Computed values

formula  symmetry  system  method  remark  result
bare Ru(0001)  -  reaction Ru(acac)2(CO)2 → C12H13O6Ru* + H* (by C-H scission; Ru(acac)2(CO)2 = bis(acetylacetonato)dicarbonylruthenium), 1.57 nm² cell, gas at 10 Pa  transition-state theory on r2SCAN+rVV10  this method missed its lab check on sticking probabilities; with estimated vibrations  base-10 logarithm of the reverse rate coefficient in s⁻¹ at 250 °C 3.0; log10 of the reaction probability per impingement at T = 250 °C 0.0
A-type lanthanum oxide  -  fluorine atom occupying an oxygen lattice site adjacent to a missing lanthanum atom, minimum-energy configuration at every charge state  HSE06  a charge isn't stable at this strain; not checked against measurements  ΔE^f (q = -4, EF = Ev, hydrostatic, ΔV/V0 = -1.5%) 139 meV
pseudomorphic Re overlayer on V(110)  -  1 ML  r2SCAN+rVV10  the slab's magnetism may be an artefact  work function, φ 4.86 eV; shortest interfacial bond length to substrate V 2.53 Å; average Bader charge of the first-layer atoms -0.45 e; absolute Hirshfeld spin moment per atom of the top layer 0.00 μ_B; d-band center of the top layer relative to the Fermi level -0.97 eV
AlHMe2 adsorbed on hydroxylated α-Al2O3(0001), with 15.3 bridging OH per nm²  -  molecularly adsorbed at 0.73 per nm²  r2SCAN+rVV10  -  shortest adsorbate–surface Al–O distance 1.90 Å; largest change in aluminum-hydrogen bond length on adsorption 0.039 Å; largest change in aluminum-carbon bond length on adsorption 0.038 Å
silicon (Si)  -  substitutional boron dopant adjacent to a substitutional bismuth dopant, trigonal C_3v center, charge q = 0  r2SCAN  -  mean bond length d_B–Si from the defect B to its 3 nearest Si atoms (64-atom host supercell, 1×1×1 k-mesh) 2.067 Å; total spin magnetic moment 0 μ_B
beta-silicon nitride  -  oxygen atom occupying a nitrogen lattice site, at the 2c position, 3 × Si at ⟨d⟩ = 1.73 Å  r2SCAN  -  Bader charge of the O atom in charge state +1 -1.73 e; Bader charge of the O atom in charge state -1 -1.69 e
the gas-phase reaction Rh(EtCp)(cod) → Rh(EtCp) + cod  -  cod: 1,5-cyclooctadiene  a collision-limit estimate on CCSD(T)//PBE0-D3(BJ)  not checked against measurements  log10 of the upper limit to the high-pressure-limit rate constant (s⁻¹) at 200 °C -21.5; log10 of the upper limit to the high-pressure-limit rate constant (s⁻¹) at 300 °C -14.0; log10 of the upper limit to the high-pressure-limit rate constant (s⁻¹) at 400 °C -8.7
wurtzite-type AlN with zinc substituted on 6.25% and tungsten on 2.08% of the cation sites  -  stress-free, Al44Zn3WN48 SQS supercell, one configuration  r2SCAN  not checked against measurements  a 3.126 Å; c-axis length 5.000 Å
molybdenum (Mo)  Im-3m  interstitial chlorine, alternative low-energy site, Cl coordinated by 6 Mo, 1.58 Å from the nearest ideal Mo position  r2SCAN  not checked against measurements  relative energy E_rel with respect to the site most favoured by r2SCAN (Cl with 4 neighbouring Mo, no zero-point correction) 0.13 eV
amorphous InGaZnO4 quenched at 3 K/ps  -  Zn atom (bonded to 4 O; to 5 O without the defect; 3.33 Å from the defect) at an O vacancy holding two H (charge +2; as one H on metal and a hydroxyl; the missing O was bonded to 1 In, 1 Ga and 2 Zn; nearest metals Ga at 1.9 Å, Zn at 2.1 Å, Zn at 2.5 Å, In at 2.6 Å and Ga at 3.5 Å)  LAK on r2SCAN geometries  such values missed their lab check; a learned potential made the glass; includes a lasting rearrangement of the glass  C_Q(⁶⁷Zn) 25.8 MHz
rearranged form of amorphous SiO2 with F  -  recoil ejection of F from the surface, kick along the outward normal to the F atom, which has 1 F-Si bond to the surface and is outermost, 1.45 nm² cell at 0 K  PBEsol on r2SCAN geometries  not checked against measurements; a learned potential made the glass  E_removal (neutral F to infinite separation, unrelaxed) 7.40 eV
Si(CH3)3 adsorbed on Ir(111)  -  -  RPBE//rev-vdW-DF2  the same calculation in rev-vdW-DF2 missed its lab check  formation energy relative to CH4(g), SiH4(g) and H2(g) 0.61 eV
SrIrIn2  Cmcm  structure optimized with r2SCAN, axes chosen so that b > c > a  r2SCAN  -  average Fermi velocity 6.13 ×10⁵ m/s
clean Rh(111)  -  C atom (bonded to H, O and 2 C) of intact adsorbed iPrOH, surface coverage 1.01 nm⁻²  RPBE ΔSCF on r2SCAN+rVV10 geometries  not checked against measurements  core-level C 1s binding-energy shift (relative to C bonded to H, O and 2 C in gaseous iPrOH, after adding the adsorbate-free surface's work function) -1.08 eV
Si2H6 adsorbed on Si-terminated CoSi2(111) precovered with 1.8 PF3 per nm²  -  1.12 nm² cell  rev-vdW-DF2  -  d_max(Si-H) within the adsorbate 1.50 Å; intra-adsorbate Si–Si bond length 2.35 Å
a-HfO2 surface, no adsorbates  -  reaction Hf* + NbF5(g) → [1 Nb in Hf's place, with 1 F adsorbed]* + HfF4(g) at a top Hf atom (originally bonded to 5 O), 1.19 nm^2 surface supercell  HSE06-D3(BJ)//r2SCAN+rVV10  not checked against measurements; one patch of a glass that a learned potential made  reaction energy ΔE of the surface conversion -1.38 eV
gaseous GeCl3(NiPr2)⁻  -  doublet, anion of: trichloro(diisopropylamino)germane  ωB97X-D3(BJ)  -  minimum Ge–Cl distance between central atom and ligand 2.232 Å; longest Ge–Cl distance from the central atom to a ligand 2.398 Å; germanium–nitrogen distance 1.852 Å; Cl-Ge-Cl bond angle (min.) 97 deg; largest Cl–Ge–Cl bond angle 148 deg; minimum Cl-Ge-N angle 101 deg
hafnon (hafnium silicate)  -  yttrium atom occupying a hafnium lattice site, minimum-energy configuration at every charge state  HSE06  the supercell may bias an open shell's anisotropy; not checked against measurements  change in defect formation energy at -1.5% volumetric strain under hydrostatic deformation, charge state 0 214 meV; change in defect formation energy at +1.5% volumetric strain under hydrostatic deformation, charge state 0 -214 meV; formation energy at -2% (001) biaxial strain relative to the unstrained crystal, q = 0 327 meV; formation energy at +2% (001) biaxial strain relative to the unstrained crystal, q = 0 -303 meV; E_form(ε = -1%) − E_form(ε = 0), uniaxial σ ∥ [100], q = 0, lowest-energy orientation 71 meV; E_form(ε = +1%) − E_form(ε = 0), uniaxial σ ∥ [100], q = 0, lowest-energy orientation -80 meV
amorphous Ga2O3  -  O atom (neighbours Ga at 1.84 Å (which has 4 O), Ga at 1.91 Å (3 O), Ga at 1.91 Å (5 O); 2.94 Å from the defect) at an O vacancy (charge +1; the missing O was bonded to 3 Ga; nearest metals Ga at 1.7 Å, Ga at 2.3 Å, Ga at 3.1 Å, Ga at 3.3 Å and Ga at 3.6 Å)  HSE06 on r2SCAN geometries  a learned potential made the glass; this form is never the stable one in HSE06  s-projected atomic spin population (PAW sphere) 0.007 electrons; p-orbital spin population in the atom's PAW sphere 0.046 electrons
ZnF2 (110)  -  reaction Zn* + 2 F* + 2 pyridine(g) → Zn vacancy + ZnF2(py)2(g) (py = pyridine) at a top Zn atom (originally bonded to 5 F), 1.65 nm^2 surface supercell  RPBE//r2SCAN+rVV10  not checked against measurements  overall reaction energy per removed atom 0.56 eV
gallium nitride (GaN)  -  lithium atom occupying a gallium lattice site, N↑ − N↓ equivalent to 3 μB at q = +1 and 2 μB at q = 0  HSE06 + one-dimensional multiphonon theory  the same atoms are lower as another defect; the spin is unsure; from an extrapolated curve; such values missed their lab check badly, and real capture can be far faster  direct NMP hole capture cross section, 300 K, charge state 0 9.7e-16 cm²; direct NMP hole capture cross section, 150 K, charge state 0 3.5e-16 cm²; direct NMP hole capture cross section, 450 K, charge state 0 1.6e-15 cm²; hole capture coefficient Cp at 300 K by direct multiphonon capture, initial charge state 0 9.7e-09 cm³/s; thermal activation energy of σp near 300 K, hole capture by the defect in charge state 0 0.04 eV
CuAu-ordered GaAlAs2  P-4m2  Zn on Ga's site, an ordered alloy  DD-RSH-CAM  -  nearest-neighbour Zn–As distance, charge state 0 2.46 Å; off-centre displacement of the Zn atom at charge 0 0.01 Å; nearest-neighbour Zn–As distance, charge state -1 2.47 Å; off-centre displacement of the Zn atom at charge -1 0.00 Å
non-crystalline In–Ga–Zn oxide with [In]:[Ga]:[Zn] = 3:1:2  -  In atom (bonded to 5 O at 2.07 to 2.42 Å), quenched structure 2, no defects  r2SCAN  such values missed their lab check, which had only other elements; a learned potential made the glass  ¹¹⁵In quadrupolar coupling constant C_Q -260 MHz; asymmetry parameter of the nuclear quadrupole interaction 0.65
amorphous In-Zn mixed oxide with a molar In-to-Zn ratio of 2:1  -  Zn atom (neighbours O at 2.05, 2.11, 2.13, 2.13 and 2.15 Å; nearest metal In at 2.92 Å; 2.95 Å from the defect) at interstitial H (charge +1; as a hydroxyl; nearest metals Zn at 2.7 Å, In at 2.7 Å, In at 2.9 Å, Zn at 3.0 Å and In at 3.2 Å)  r2SCAN ΔSCF  not checked against measurements; a learned potential made the glass; without the cell's charged background, about 0.2 eV higher per unit of positive charge  core-electron binding energy shift ΔCEBE of Zn 2p from the Zn mean in the defect-free film 0.17 eV